Simulation summary

Q: What does r2SCAN meta-GGA give for a neutral O interstitial in Mg2SSe (R3m) (32-atom cell)?
A: The calculated maximum gap around the Fermi energy is 2.788 eV and the calculated ε(lowest unoccupied) − ε(highest occupied) is 2.788 eV.